Task: estimate the HSE06 hybrid DFT result for Y6Rh2Al5SnGe4 (Amm2, No. 38).
Answer: calculated band gap 0.00 eV